DFT results

Formula	Space group	Case	Method	Remark	Result
Ni5Al3	Cmmm	with the a axis shorter than b	PBEsol	not checked against measurements	areal ballistic conductance for transport normal to the (111) plane 0.627 ×10¹⁵ S/m²; orientation-averaged ballistic conductance per unit area 0.604 ×10¹⁵ S/m²
CCCCC adsorbed on Si-terminated Mo3Si(110)	-	-	r2SCAN+rVV10//rev-vdW-DF2	the same calculation in rev-vdW-DF2 missed its lab check	ΔE$_{form}$ (ref. CH$_{4}$(g) and H$_{2}$(g)) 9.34 eV
low-density amorphous structure of InGaZnO$_{4}$ at 4.75 grams per cubic centimetre	-	Zn atom (bonded to 4 O at 1.92 to 2.14 Å), defect-free, quenched sample 5	r²SCAN	such values missed their lab check; a learned potential made the glass	electric quadrupole interaction constant C_Q(⁶⁷Zn) 23.0 MHz; electric field gradient asymmetry parameter 0.24
Cl transfer from adsorbed SiCl$_{3}$N(C(CH$_{3}$)(NCH(CH$_{3}$)$_{2}$))(CH(CH$_{3}$)$_{2}$) to the Co/Si-terminated CoSi(100) surface (forming SiCl$_{2}$N(C(CH$_{3}$)(NCH(CH$_{3}$)$_{2}$))(CH(CH$_{3}$)$_{2}$)* and Cl*)	-	-	harmonic transition-state theory on optB88-vdW//rev-vdW-DF2	the same calculation in rev-vdW-DF2 missed its lab check on barriers; a lower, chelated state may have been missed	log₁₀ of the forward rate constant k$_{f}$ (s⁻¹) at 200 °C 7.3; log₁₀ of the forward rate constant k$_{f}$ (s⁻¹) at 300 °C 8.3; log₁₀ of the forward rate constant k$_{f}$ (s⁻¹) at 400 °C 9.0